In the lab, TiMgO3 (R-3) shows a band gap of 3.7 eV (298 K).
Q: What does DD-r2SCANH give for geikielite (TiMgO3) [R-3, No. 148]?
A: The calculated band gap is 6.3 eV.

Q: What does HSE06 give for rhombohedral AuKICl [R3m, No. 160]?
A: The calculated band gap is 4.2 eV.

Task: estimate the HSE06 result for tetragonal TiAg2BeS4 [I-42m, No. 121] (-3% [100] uniaxial strain, lateral dimensions fixed).
Answer: calculated band gap 1.9 eV

Q: What does DD-r2SCANH give for monoclinic Ca2BaC3N6 [C2/m, No. 12]?
A: The calculated band gap is 5.7 eV.

Q: What does evGW@r2SCAN give for SO3 [P21/c] (+1% biaxial strain in the (010) plane)?
A: The calculated band gap is 10.3 eV.

Task: estimate the HSE03 result for trigonal Nb2Hf2CN3 [P-3m1, No. 164].
Answer: calculated band gap 0.0 eV

Task: estimate the HSE06 result for tetragonal Zn2PbBeS4 [I-42m, No. 121].
Answer: calculated band gap 1.7 eV

Task: estimate the HSE06 result for monoclinic ordered BaAl0.5Ga1.5Se4 [Pm, No. 6].
Answer: calculated band gap 3.1 eV

Task: estimate the LDA result for rhombohedral ZnNa4As2 [R-3m, No. 166].
Answer: calculated band gap 0.4 eV

Task: estimate the HSE06 result for Hf3P4 [I-43d].
Answer: calculated band gap 0.0 eV

Task: estimate the HSEsol result for orthorhombic SnTiGe2O8 [Imm2, No. 44].
Answer: calculated band gap 3.4 eV

Q: What does HSE06 give for SnSe2O6 [P21/c] (+2.4% biaxial strain in the (100) plane)?
A: The calculated band gap is 4.9 eV.

Task: estimate the HSE06 result for monoclinic Zn2CdBeSe4 [Cm, No. 8].
Answer: calculated band gap 2.4 eV

Experiment gives unstrained HgO (Pnma) a band gap of 2.2 eV.
Task: estimate the HSE12s result for cinnabar-type HgO (ε_biax = +4.5% in the (11-20) plane, all other strains zero).
Answer: calculated band gap 2.9 eV

Task: estimate the ωB97X result for CdGaSbTe [R3m].
Answer: calculated band gap 4.5 eV

Q: What does r2SCAN-L give for tetragonal AuNiTa2 [P4mm, No. 99]?
A: The calculated band gap is 0.0 eV.